Computed values

shorted FeCAP made of (001)-oriented Pca21 Hf0.5Zr0.5O2 and (111)-oriented, titanium-terminated TiN electrodes, 8 cation planes thick, ordered alloy, rock-salt TiN strained to fit the film, abrupt single-domain model, polarization counted from cubic fluorite, with Al in place of the metal of the electrode's first plane at its top interface, polarized away from the top interface, at the interface that the polarization points toward; r2SCAN+rVV10 (remark: not checked against measurements; the film became distorted at an interface; the film reconstructed here); surface density of contacts between the film's Zr and the electrode's Ti 13.9 per nm²; min. contact length (film Zr to electrode Ti) 2.91 Å; mean separation of film Zr and electrode Ti atoms in contact across the interface 3.36 Å